Calculated properties

| Crystal | Symmetry | System | Method | Remark | Result | observed |
|---|---|---|---|---|---|---|
| CdSn$_{3}$O$_{4}$ | P2$_{1}$/m, #11 | F at the O position (site 1 of 4), 1/16 substitution | HSE06+D3(BJ) | - | calculated largest E$_{g}$ near the Fermi energy 0.200 eV; calculated HOMO-LUMO energy gap ΔE$_{HL}$ 0.000 eV | - |
| ordered CdSe$_{0.4}$Te$_{0.6}$ | Cm, #8 | - | PBEsol | - | calculated largest E$_{g}$ near the Fermi energy 0.423 eV; calculated HOMO-LUMO energy gap ΔE$_{HL}$ 0.423 eV | CdSe0.4Te0.6 (alloy): band gap = 1.32 eV (minimum of gap versus composition) |
| spinel GeCu$_{2}$O$_{4}$ | - | Si at the Ge position, 1/4 substitution | HSE06 | - | calculated largest E$_{g}$ near the Fermi energy 3.207 eV; calculated HOMO-LUMO energy gap ΔE$_{HL}$ 3.207 eV; total magnetic moment per cell 0.000 Bohr magnetons; largest local magnetic moment (spin contribution) 0.762 Bohr magnetons | - |
| HfGe$_{3}$Si$_{2}$N$_{8}$ | C2/m, #12 | neutral Ge-on-Si antisite, 28-atom host supercell | DD-r²SCANH | - | calculated largest E$_{g}$ near the Fermi energy 2.724 eV; calculated HOMO-LUMO energy gap ΔE$_{HL}$ 2.724 eV | - |
| tetragonal potassium niobate | - | Ca at the K position, 1/8 substitution | LDA | - | calculated largest E$_{g}$ near the Fermi energy 1.601 eV; calculated HOMO-LUMO energy gap ΔE$_{HL}$ 0.000 eV | - |
| alpha-PbO2-type germania | - | - | RS-DDH | - | calculated largest E$_{g}$ near the Fermi energy 4.645 eV; calculated HOMO-LUMO energy gap ΔE$_{HL}$ 4.645 eV | GeO2 (rutile, P42/mnm): band gap = 4.68 eV |
| Na$_{2}$CdSnCl$_{6}$ | R3, #146 | neutral Sn-on-Na antisite (site 2 of 2), 30-atom host supercell | HSE06 | doubtful: the cell may not be fully relaxed | calculated largest E$_{g}$ near the Fermi energy 2.697 eV; calculated HOMO-LUMO energy gap ΔE$_{HL}$ 0.497 eV; largest local magnetic moment (spin contribution) 0.286 Bohr magnetons | - |
| MnGa$_{2}$S$_{3}$Te | P1, #1 | Zn at the Ga position (site 1 of 2), 1/10 substitution | HSE06 | - | calculated largest E$_{g}$ near the Fermi energy 1.462 eV; calculated HOMO-LUMO energy gap ΔE$_{HL}$ 0.950 eV; total magnetic moment per cell 24 Bohr magnetons; largest local magnetic moment (spin contribution) 4.486 Bohr magnetons | - |